Computed values

| Compound | Case | Theory | Remark | Molecular adsorption energy (negative if bound) [eV] |
|---|---|---|---|---|
| amorphous Si3N4 with 4.3 NH2 and 4.3 NH per nm² | bis(ethylcyclopentadienyl)ruthenium adsorbed on a full inhibitor layer of benzoic acid (bound by PhCOOH + NH2* → C7H5O2* + NH3; 4.3 per nm²), less one molecule per cell,, 1.16 nm² cell | HSE06-D3(BJ)//r2SCAN+rVV10 | not checked against measurements; one patch of a glass that a learned potential made; the slab has a lower form | -0.84 |
| bare Co(0001) | MoCl5 adsorbed on a full inhibitor layer of acetic acid (bound by AcOH → C2H3O2* + ½ H2; 6.8 per nm²), 1.47 nm² cell | rev-vdW-DF2//r2SCAN+rVV10 | not checked against measurements; the adsorbed precursor is ionized, so this holds only at about one per cell | -1.33 |
| OH-terminated amorphous SiO2 (4.1 OH nm⁻²) | bis(ethylbenzene)molybdenum adsorbed on a full inhibitor layer of bis(dimethylamino)dimethylsilane (bound by SiMe2(NMe2)2 + H* → SiC4H12N* + C2H7N; 2.1 per nm²), less one molecule per cell,, in-plane cell area 1.45 nm² | rev-vdW-DF2//r2SCAN+rVV10 | not checked against measurements; one patch of a glass that a learned potential made; the reference layer relaxed to a lower form; the slab has a lower form | -0.85 |
| bare tungsten(110) | MoO2Cl2 adsorbed on a full inhibitor layer of butanethiol (bound by BuSH → C4H9* + S* + ½ H2; 2.7 per nm²), in-plane cell area 1.48 nm² | optB88-vdW//r2SCAN+rVV10 | not checked against measurements; the adsorbed precursor is ionized, so this holds only at about one per cell | -1.00 |
| bare ruthenium(0001) | tricarbonyl(trimethylenemethane)ruthenium adsorbed on a full inhibitor layer of aniline (bound by aniline → C6H6N* + ½ H2; 1.9 per nm²), in-plane cell area 1.57 nm² | r2SCAN+rVV10 | not checked against measurements | -3.82 |
| hydroxylated monoclinic ZrO2(-111), with 4.5 bridging OH per nm² | MoCl5 adsorbed on a full inhibitor layer of acetic acid (bound by AcOH + OH* → C2H3O2* + H2O; 4.5 per nm²), 1.33 nm² cell | HSE06-D3(BJ)//r2SCAN+rVV10 | not checked against measurements | -0.88 |
| OH-terminated amorphous Ta2O5 (4.7 OH nm⁻²) | tricarbonyl(1,3-cyclohexadiene)ruthenium adsorbed, in-plane cell area 1.27 nm² | r2SCAN+rVV10 | not checked against measurements; one patch of a glass that a learned potential made; the slab has a lower form | -1.11 |
| Si0.5Ge0.5(100)-p(2×2) (bare surface, buckled dimers) | SiH4 adsorbed, in-plane cell area 1.22 nm² | optB88-vdW//r2SCAN+rVV10 | not checked against measurements; one random arrangement of the alloy | -0.38 |
| clean TiN(100) | Mo(C6H6)2 adsorbed on a full inhibitor layer of bis(dimethylamino)dimethylsilane (bound by SiMe2(NMe2)2 → SiC4H12N* + C2H6N*; 1.1 per nm²), less one molecule per cell,, in-plane cell area 1.78 nm² | r2SCAN+rVV10 | not checked against measurements; a structure isn't fully relaxed; its electronic state is in doubt | -0.98 |
| disordered RuO2 layer on Ru(0001), with 3.8 OH per nm² (a model of ruthenium's native oxide) | MoCl5 adsorbed on a full inhibitor layer of bis(dimethylamino)dimethylsilane (bound by SiMe2(NMe2)2 + H* → SiC4H12N* + C2H7N; 1.9 per nm²), 1.57 nm² cell | r2SCAN+rVV10 | not checked against measurements; one patch of a glass that a learned potential made; the adsorbed precursor is ionized, so this holds only at about one per cell | -0.99 |
| OH-covered wurtzite CoO(0001) (5.7 bridging OH/nm²) as a model for the native oxide on Co | bis(ethylcyclopentadienyl)ruthenium adsorbed on a full inhibitor layer of butanethiol (bound by BuSH + OH* → C4H9S* + H2O; 5.7 per nm²), less one molecule per cell,, in-plane cell area 1.40 nm² | r2SCAN+rVV10 | not checked against measurements | -0.61 |
| bare copper(111) | isopropoxodimethylaluminium adsorbed on a full inhibitor layer of butanethiol (bound by BuSH → C4H9S* + ½ H2; 6.1 per nm²), less one molecule per cell,, in-plane cell area 1.48 nm² | rev-vdW-DF2//r2SCAN+rVV10 | not checked against measurements; the inhibitors move aside, over an unknown barrier | -0.59 |
| OH-terminated amorphous Al2O3 (7.2 OH nm⁻²) | MoCl5 adsorbed on a full inhibitor layer of ethanol (bound by EtOH + OH* → C2H5O* + H2O; 5.4 per nm²), less one molecule per cell,, in-plane cell area 1.11 nm² | rev-vdW-DF2//r2SCAN+rVV10 | not checked against measurements; one patch of a glass that a learned potential made; the slab has a lower form | -0.80 |
| OH-terminated amorphous TiO2 (4.1 OH nm⁻²) | tetrakis(dimethylamido)titanium adsorbed on a full inhibitor layer of (dimethylamino)trimethylsilane (bound by SiMe3(NMe2) + H* → SiC3H9* + C2H7N; 3.4 per nm²), in-plane cell area 1.46 nm² | optB88-vdW//r2SCAN+rVV10 | not checked against measurements; one patch of a glass that a learned potential made | -0.90 |
| Si(100)-(2×1), with one H on each dimer atom | butanethiol adsorbed, 1.18 nm² cell | ωB97M-V//r2SCAN+rVV10 | not checked against measurements | -0.47 |
| bare molybdenum(110) | bis(ethylbenzene)molybdenum adsorbed on a full inhibitor layer of butanethiol (bound by BuSH → C4H9S* + ½ H2; 5.9 per nm²), less one molecule per cell,, in-plane cell area 1.54 nm² | r2SCAN+rVV10 | not checked against measurements; a structure isn't fully relaxed | -0.65 |
| clean TiSi2(001) with the C54 structure | tetrakis(tert-butoxo)hafnium adsorbed, in-plane cell area 1.57 nm² | optB88-vdW//r2SCAN+rVV10 | not checked against measurements; the slab has a lower form | -3.53 |
| bare platinum(111) | HfCl4 adsorbed on a full inhibitor layer of butanethiol (bound by BuSH → C4H9S* + ½ H2; 5.4 per nm²), less one molecule per cell,, in-plane cell area 1.67 nm² | rev-vdW-DF2//r2SCAN+rVV10 | not checked against measurements | -0.35 |